DFT results

the reaction RuH(PF3)* → Ru(PF3)* + H* on Ru(0001) by rev-vdW-DF2 => transition-state Ru–H bond length for the bond being broken 2.15 angstrom, absolute value of the transition-state imaginary frequency, frozen slab 138 cm^-1, net QTAIM charge on the adsorbate in the transition state -0.24 e, ΔZPE‡ (forward) -0.05 eV